DFT results

formula; space group; case; theory; result
NaBS₂ (sodium metathioborate); R3m, No. 160; -; GGA-PBE; "crystallographic density D_x 2.248 g/cm^3; average distance from each atom to its closest neighbor 2.059 Å; a-axis length 3.450 Å; c-axis length 21.05 Å; mean distance between the sodium site and the 4 closest atoms 2.636 Å"
NbMo₂ReS₈; Imm2, No. 44; (010)-plane biaxial strain: -1.5%; PBE+D3(BJ); "a-axis length 3.113 Å; b-axis lattice constant 24.31 Å; c-axis length 5.394 Å; crystallographic density D_x 5.919 g/cm^3; average distance from each atom to its closest neighbor 2.390 Å; shortest S–neighbor distance in the first coordination shell 2.382 Å"
Fe4Co3Pd; P4/mmm; P4/mmm order with 50% unlike pairs; SevenNet-l3i5 (machine-learned potential); energy relative to the ordered Im-3m structure -98.09 meV per atom
MgCd5S3Se3; P3m1; -; PET-OMAD-S (machine-learned potential); average volume per atom 26.1 A^3/atom
GeSb2SeTe3; -; sheet; GGA-PBEsol; "a-axis length 4.129 Å; average distance from each atom to its closest neighbor 2.913 Å; separation of the outermost nuclei along the surface normal 10.63 Å; shortest Se–neighbor distance in the first coordination shell 2.981 Å; first-shell Se bond distance (max.) 2.986 Å"
Ge2V2Te5; P-3m1; -; GGA-PBEsol; ΔH_f -0.09 eV atom⁻¹
TiGeO₄; Pnc2, No. 30; -; TASK; theoretical E_gap 3.26 eV
ZrTaCu₂; P4mm, No. 99; -; PET-OMat-S (machine-learned potential); average volume per atom 16.2 A^3/atom
Mn2Cu3; C2/m; +1% biaxial strain in the (001) plane; GGA-PBEsol; "mean density of states in a window of roughly ±0.2 eV centred on E_F 0.731 states/eV per atom; spin polarisation near the Fermi level -28.62 %; maximum spin magnetic moment on a single atom 3.067 μB; elastic strain energy 0.987 meV per atom; mean in-plane stress σ_∥ (positive = tensile) 1.411 GPa"
InGaAl₂N₄; P-42m, No. 111; (001)-plane biaxial strain: -0.5%; r2SCAN+D3(BJ); "elastic strain energy 0.526 meV per atom; mean in-plane stress σ_∥ (positive = tensile) -1.262 GPa"
SbNbO4; Pna21; +1% biaxial strain in the (001) plane; r²SCAN; first-shell Sb bond distance (max.) 2.624 Å
V₃ReS₆Se₂; P3m1, No. 156; -; PBE+D3(BJ); net spin moment 0.14 μ_B/atom